beta-Si3N4 (P63/m), substitutional Sb impurity at the N site (SbN), charge -3, spin 1/2, on the N site with 3 Si at a mean 1.74 Å, about C1 symmetry, nucleus: N with 3 Si at 1.71 to 1.78 Å, 4.25 Å from the atom with the most spin / DD-PBE0 on HSE06 geometries (remark: this charge is never the stable one) / ¹⁴N isotropic hyperfine coupling constant 14.5 MHz / dipolar hyperfine coupling T of ¹⁴N (A∥ = A_iso + 2T) 1.86 MHz / e²Qq/h (¹⁴N) -2.22 MHz / Voronoi atomic spin population ρ 0.042 electrons
wurtzite AlN (P63mc), substitutional Si impurity at the Al site (SiAl), charge 0, spin 1/2, about Cs symmetry, nucleus: N with 1 Si at 1.80 Å and 3 Al at 1.90 to 1.94 Å, 1.8 Å from the atom with the most spin, mean of 2 alike / DD-PBE0 on HSE06 geometries (remark: this charge is never the stable one) / ¹⁴N isotropic hyperfine coupling constant 47.8 MHz / dipolar hyperfine coupling T of ¹⁴N (A∥ = A_iso + 2T) 2.31 MHz / e²Qq/h (¹⁴N) 0.92 MHz / Voronoi atomic spin population ρ 0.073 electrons